We ran GGA-PBEsol on MgScBa in Imma and found that its formation enthalpy is 0.14 eV per atom.